Calculations on tetragonal Rb₃TaO₄ (I4̄2m, no. 121) with r2SCAN meta-GGA yield a V/N of 22.6 Å³/atom.

Calculations on the trigonal Ca₇Mg₄VO₁₂ (101̄1) surface (P3m1, no. 156) with r2SCAN meta-GGA yield a γ_surf of 0.80 J/m2.

With r2SCAN meta-GGA, we obtain for Cu2CdSiO4 (Pc) a shear modulus μ of 30 GPa and an elastic modulus (E) of 82 GPa.

Calculations on the cubic ScIr₇ (111) surface (Fm3̄m, no. 225) with BEEF-vdW, on RPBE's structures yield a BEEF-vdW hydrogen adsorption energy E_ads of -0.49 eV, a BEEF-vdW-computed energy of adsorption for CH₃ of 0.33 eV and a BEEF-vdW adsorption energy difference E_ads(H) − E_ads(CH₃) of -0.83 eV.

With r2SCAN+rVV10, we obtain for the rhombohedral SnSi₄Te₄Se (0001) surface (R3m, no. 160) (remark: may be polar) a γ_surf of 0.30 J/m2.

With r2SCAN meta-GGA, we obtain for tetragonal HfPd₉Sn₂ (P4/mmm, no. 123) a bulk modulus of 174 GPa.

With r2SCAN meta-GGA, we obtain for the tetragonal Al₂GeSe (102) surface (I4̄2d, no. 122) a γ_surf of 0.78 J/m2.

With r2SCAN meta-GGA, we obtain for monoclinic Sm₃Pt₈Ge₃ (C2/m, no. 12) an E_form of -0.99 eV per atom.

With rev-vdW-DF2, we obtain for 3R-MoSe₂ an E_form of -0.68 eV per atom. Measurements on MoSe2 (P63/mmc) find a formation enthalpy of -234.4 kJ/mol, or -0.8098 eV/atom (298 K, fluorine combustion calorimetry).

With r2SCAN meta-GGA, we obtain for tetragonal Ti₃Pd₂ (P4/mmm, no. 123) an E_form of -0.44 eV per atom.

Calculations on the point defect Heᵢ in monoclinic SrAuO₂ (C2/m, no. 12) with r2SCAN meta-GGA (remark: in a cell of 16 atoms) yield a binding energy of a single interstitial He atom of -1.16 eV and an excess volume of the cell with one added He atom over the pristine cell of 6.1 Å3.

With r2SCAN meta-GGA, we obtain for monoclinic Fe₂Al₃ (Cm, no. 8) (without spin polarization) a calculated band gap Eg of 0.00 eV.

Calculations on the point defect Clᵢ in Zn₂SiO₄-IV with the study of a defect (r2SCAN, against HSE06's band edges) yield a ΔHf of the defect at EF = E_VBM + Eg/2 in its most favorable growth limit of 4.14 eV and a ΔEf of the interstitial (EF at mid-gap, μ of the pure element) of 2.94 eV.

Calculations on the matlockite-type CaClF (001) surface with r2SCAN meta-GGA yield a γ_surf of 0.15 J/m2.

With PBE0, we obtain for trigonal Ba₁₇Ca₉MnO₂₇ (P3m1, no. 156) (remark: the magnetic order is undecided) a net magnetization of 0.09 μB/atom.

Calculations on the tetragonal Mn₂Ga₃ (121) surface (P4/m, no. 83) with PET-MAD, on structures that it relaxed and DFT didn't (remark: on (121), next to Ga and Mn) yield an Ea(N₂(g) dissociative adsorption, MLIP//MLIP) of 0.73 eV, a dissociation barrier of adsorbed N₂ (MLIP, on MLIP-relaxed structures) of 1.67 eV, a MLIP transition-state energy for N₂ dissociation on MLIP-relaxed structures of 0.729 eV and a co-adsorption energy of neighbouring N₂ fragments from a machine-learning interatomic potential at its own optimised geometries of -0.51 eV.

Calculations on monoclinic Cu₃₂Cd₁₅CrO₆₄ (C2, no. 5) with r2SCAN+U (remark: the magnetic order is undecided) yield a largest site-resolved magnetic moment of 2.45 μ_B, a magnetization of 0.03 T and a magnitude of the spin polarisation of the Fermi-level density of states of 16 %.

With r2SCAN meta-GGA, we obtain for cubic Ga₃TeS₃ (I4̄3m, no. 217) a net magnetization of 0.00 μB/atom.

Calculations on orthorhombic HfTi₂Ge (Cmcm, no. 63) with r2SCAN+rVV10 yield a largest site-resolved magnetic moment of 0.61 μ_B, a magnetization of 0.00 T, a magnitude of the spin polarisation of the Fermi-level density of states of 0.00 % and a ferromagnetic stabilization energy relative to the lowest competing magnetic order of -17 meV per magnetic atom.

With r2SCAN meta-GGA, we obtain for the L12 Pt₃Cd (221) surface a vacuum work function of 4.86 eV.

Calculations on half-Heusler LiMgBi with r2SCAN meta-GGA yield an E_form of -0.54 eV per atom.

Calculations on the cubic CoNiGa₂ (110) surface (Fm3̄m, no. 225) with r2SCAN meta-GGA yield a vacuum work function of 4.80 eV.

With the study of doping limits (r2SCAN, against HSE06's band edges), we obtain for monoclinic Ba₂GeAs₂ (P2₁/c, no. 14) an n-type dopability limit below the conduction-band minimum (CBM) of -0.41 eV and an EF − EV at the p-type doping limit of -0.54 eV.

With r2SCAN meta-GGA, we obtain for the point defect V_O[0] in cubic CaNi₇O₁₂ (Im3̄, no. 204) a net moment change per monovacancy (ΔM_vac) of 1.99 μ_B.